Calculated properties

Task: estimate the r²SCAN+rVV10//rev-vdW-DF2 result for MoF2 adsorbed on Mo(110) precovered with 6.2 I per nm² (1.12 nm² cell) (remark: the same calculation in rev-vdW-DF2 missed its lab check on clean surfaces).
Answer: formation energy with Mo(s), HF(g) and H₂(g) as reference states -0.73 eV and adsorption energy relative to that on the clean surface (positive = destabilized) 1.41 eV

Q: What does HSE06 (relaxed in HSE06) give for F interstitial defect in a low-density amorphous InGaZnO₄ network (5.53 g cm⁻³) (fluoride site at q = -1, bond lengths F–Ga 1.94 Å and F–In 2.17 Å, E_F at the CBM, referenced to ½F₂) (remark: a learned potential made the glass; not checked against measurements; one site in one model)?
A: The E^f (q = -1) is -3.56 eV.

Q: What does rev-vdW-DF2 give for CH₃C(C)CH on Ru(101̄1) (remark: this method missed its lab check)?
A: The formation energy (reference species: CH₄(g), H₂(g)) is 2.44 eV.